Simulation summary

1. Pb₃S₂Se (space group C2/c, no. 15): DFT-PBEsol energy of formation -0.54 eV/atom
2. Mg4Hg3Se3Te4 (space group R3m): PET-OMAD-S (machine-learned potential) volume 30.8 Å³/atom
3. β′-TaRu, -0.5% isotropic strain within the (100) plane: DFT-PBEsol reflectance at 589 nm 50.08 %, refractive index at 589 nm 3.889, extinction coefficient at 589 nm 2.694, refractive index at 193 nm 1.272, extinction coefficient at 193 nm 2.926
4. Mg₂Ga₂S₂Se₃ (space group P3̄m1, no. 164): r²SCAN+rVV10 energy of formation -1.16 eV/atom